Simulation summary

Calculations on a neutral vacant boron site (9-fold site) in W<sub>3</sub>CoB<sub>3</sub> in Cmcm, orthorhombic (cell size N<sub>atoms</sub> = 42) with r2SCAN+rVV10 yield a density of electronic states g(E) within roughly 0.4 eV on either side of the Fermi level of 0.431 states/eV per atom.

Calculations on Ta4V5WC5 in P3m1 with PBEsol+SOC yield a density of electronic states g(E) within roughly 0.4 eV on either side of the Fermi level of 0.479 states/eV per atom.

Calculations on a sulfur-on-carbon substitution in Y<sub>3</sub>SnC in R-3m, rhombohedral (substitution level 1/7) with LDA yield a density of electronic states g(E) within roughly 0.4 eV on either side of the Fermi level of 0.486 states/eV per atom.

Calculations on Ti<sub>7</sub>Cu<sub>3</sub>Al<sub>4</sub> in P4mm, tetragonal with optB88-vdW yield a density of electronic states g(E) within roughly 0.4 eV on either side of the Fermi level of 0.979 states/eV per atom.

Calculations on Ca<sub>4</sub>Zn<sub>3</sub>Sn in R-3m, rhombohedral with BLYP yield a density of electronic states g(E) within roughly 0.4 eV on either side of the Fermi level of 0.607 states/eV per atom.

With r2SCAN, we obtain for a neutral iridium antisite on the gallium site in Sr<sub>2</sub>Ir<sub>2</sub>GaSi in P4mm, tetragonal (cell size N<sub>atoms</sub> = 24) a density of electronic states g(E) within roughly 0.4 eV on either side of the Fermi level of 0.395 states/eV per atom.

With r2SCAN, we obtain for neutral hydrogen at an interstitial site in Ba<sub>2</sub>ScPbO<sub>6</sub> in Fm-3m, cubic (cell size N<sub>atoms</sub> = 40) (remark: doubtful: the average over energy may be far from the value at the Fermi level itself, and can even change the other way) a density of electronic states g(E) within roughly 0.4 eV on either side of the Fermi level of 0.716 states/eV per atom.

Calculations on a niobium-on-tantalum substitution in Ta<sub>2</sub>Mo<sub>9</sub> in P-1, triclinic (substitution level 1/6) with BEEF-vdW yield a density of electronic states g(E) within roughly 0.4 eV on either side of the Fermi level of 0.531 states/eV per atom.